First-principles data

Compound & Space group & Theory & Frequency of the lowest Γ-point optical mode (negative values denote imaginary frequencies) [cm-1] \\
\hline
ordered Ba$_2$Si$_{0.5}$Ge$_{0.5}$ & R$\bar{3}$m & PBEsol & 46.53 \\
ScZrIrAg & F$\bar{4}$3m & PBEsol & 75.49 \\